Calculated properties

* V3CrMn4 in P4/mmm, (100) surface, ending in 4 Mn over V3Cr: r2SCAN meta-GGA work function 3.69 eV
* Ga3Al2P3S3 in Pmm2, Ga vacancy, site 1a at 0 0 0: r²SCAN with HSE06 band edges emission width at 300 K (hole capture at charge 0) 0.35 eV
* MgNi2Bi4 in Cmcm: r²SCAN+rVV10 formation energy -0.12 eV/atom
* orthorhombic Al2SrS4 in Fddd, no. 70, aluminum on the sulfur site, 32h site at (0.0, 0.25, 0.67): HSE06 hybrid DFT (remark: further charges may be stable) transition level above valence band (+3/+1) 1.84 eV, transition level below conduction band (+3/+1) 2.97 eV, transition level above valence band (+1/0) 2.59 eV, transition level below conduction band (+1/0) 2.22 eV, transition level above valence band (0/-1) 3.65 eV, transition level below conduction band (0/-1) 1.16 eV
* monoclinic LuSeO3F in P2_1/m, no. 11, fluorine self-interstitial: r²SCAN with HSE06 band edges unpaired electrons (charge +1) 0.00, unpaired electrons (charge 0) 1, unpaired electrons (charge -1) 0.00
* C15 Ir2Gd(110) slab, outermost layer half a layer of Ir, subsurface GdIr: r2SCAN meta-GGA moment within spheres of topmost atoms (Gd) 7.07 μB
* monoclinic C10Cl8 in P2_1/c, no. 14, chlorine vacancy, Wyckoff position 4e at (0.25, 0.57, 0.26), chemical potentials fixed by the host's decomposition products: r²SCAN+rVV10 with HSE06 band edges formation energy with Fermi level at valence band top (charge 0) 2.15 eV, formation energy with Fermi level at valence band top (charge -1) 4.37 eV
* tetragonal PtS, arsenic replacing sulfur, at the allowed chemical potentials that minimize its formation energy: r²SCAN with HSE06 band edges formation energy with Fermi level at valence band top (charge 0) 1.69 eV, formation energy with Fermi level at valence band top (charge -1) 1.76 eV
* CsKZrS3 in C2/c, Al on Zr's site: r²SCAN+rVV10 with HSE06 band edges transition level above valence band (+3/+1) 0.21 eV, transition level below conduction band (+3/+1) 2.79 eV, transition level above valence band (+1/-1) 1.28 eV, transition level below conduction band (+1/-1) 1.72 eV
* monoclinic MgCu2SiSe3S in Cm, no. 8, copper vacancy, at the allowed chemical potentials that minimize its formation energy: r²SCAN with HSE06 band edges formation energy with Fermi level at valence band top (charge 0) 1.03 eV, formation energy with Fermi level at valence band top (charge -1) 1.17 eV
* YVO4 in I41/amd, Zr on Y's site, in the growth that favours it most: r²SCAN with HSE06 band edges (remark: further charges may be stable) formation energy with Fermi level in mid gap -0.81 eV
* monoclinic Pt2CuS4 in P2/m, no. 10, copper vacancy: HSE06 hybrid DFT transition level above valence band (0/-1) 0.03 eV, transition level below conduction band (0/-1) 0.87 eV
* RuSi0.5Sc0.5 in Pm-3m, random alloy: r2SCAN meta-GGA mean nearest neighbour distances (Ru–Si) 2.59 Å, mean nearest neighbour distances (Ru–Sc) 2.70 Å
* ST12 Ge(100) slab, outermost layer Ge, subsurface Ge, Ge and Ge, from the bulk band edges: r2SCAN meta-GGA ionization potential 4.87 eV [experiment: Ge (Fd-3m): ionisation energy 4.8 eV (300 K, photoelectric threshold)]
* Zn3InGaO6 in R3m, Si on Ga's site, in the growth that favours it most: r²SCAN with HSE06 band edges formation energy with Fermi level in mid gap -0.30 eV
* zinkosite (ZnSO4), (100) surface plane, outermost layer half a layer of Zn, subsurface 3 O, from the bulk band edges: r2SCAN meta-GGA electron affinity 2.65 eV
* Ba2Sb2O7 in Imma, (110) surface, ending in half a plane of O over O and 2 O, from the bulk band edges: r2SCAN meta-GGA ionization potential 6.07 eV
* beta-Si3N4, lead replacing silicon, at the allowed chemical potentials that minimize its formation energy: r²SCAN with HSE06 band edges formation energy with Fermi level in mid gap 5.60 eV
* NbFeSb in F-43m, interstitial H, in the growth that favours it most: r²SCAN with HSE06 band edges formation energy with Fermi level at valence band top (charge +1) 0.61 eV, formation energy with Fermi level at valence band top (charge 0) 1.87 eV, formation energy with Fermi level at valence band top (charge -1) 3.36 eV
* cubic CaBa2SeO6(100) slab in Fm-3m, no. 225, outermost layer O, subsurface 2 Ba, from the bulk band edges: HSE06 hybrid DFT electron affinity 0.68 eV
* tetragonal CoLaSb2(100) slab in P4/nmm, no. 129, outermost layer CoLaSb2, subsurface CoLaSb2: r2SCAN meta-GGA moment within spheres of topmost atoms (Co) 1.46 μB
* monoclinic CuZnO3H3Cl(10-1) slab in P2_1/m, no. 11, outermost layer Zn, subsurface Cl: r²SCAN+rVV10 tensile surface stress averaged over directions -0.3 N/m
* Ni1.5Fe0.5GeO4 in Fd-3m, random alloy: HSE06 hybrid DFT computed band gap 2.04 eV
* cubic Ge3N4(310) slab in I-43d, no. 220, outermost layer Ge, subsurface 2 Ge, from the bulk band edges: HSE06 hybrid DFT electron affinity 2.76 eV
* hexagonal La2O3 in P-3m1, Sr on La's site next to a vacancy of La: HSE06 hybrid DFT (remark: Sr_La–v_La(+1) can rearrange into a lower defect; the host may rearrange around Sr_La–v_La(+1); a lower state of Sr_La–v_La(+1) may be missing; the host may rearrange around Sr_La(+1); the host may rearrange around v_La(0)) binding energy (positive if they attract) (Sr_La(+1) + v_La(0) → Sr_La–v_La(+1)) 1.52 eV
* orthorhombic Al7Cu5Ca(010) slab in Imm2, no. 44, outermost layer Al, subsurface Al and 4 Cu: r2SCAN meta-GGA work function 4.31 eV
* monoclinic CaGe2O5(110) slab, outermost layer O, subsurface CaGeO, from the bulk band edges: r2SCAN meta-GGA electron affinity 4.32 eV
* Sc2RuAl3 in P63/mmc, (10-11) surface, ending in Sc over 2 Al: r2SCAN meta-GGA work function 3.92 eV
* monoclinic Nb2Ca4O9(10-1) slab in P2_1/c, no. 14, outermost layer O, subsurface CaO2, from the bulk band edges: HSE06 hybrid DFT ionization potential 7.81 eV
* monoclinic Tm4O7BCl in P2_1/c, no. 14, sulfur replacing chlorine: r²SCAN with HSE06 band edges unpaired electrons (charge +3) 0.00, unpaired electrons (charge +1) 0.00, unpaired electrons (charge 0) 1, unpaired electrons (charge -1) 0.00
* C11b CuZr2, Si at infinite dilution: r2SCAN meta-GGA (remark: it replaces Cu; with a chemical potential of -0.38 eV for the replaced atom) heat of solution from its element -1.23 eV
* tetragonal AgBaSeF in P4/nmm, no. 129, potassium replacing barium: HSE06 hybrid DFT transition level above valence band (0/-1) 0.07 eV, transition level below conduction band (0/-1) 2.19 eV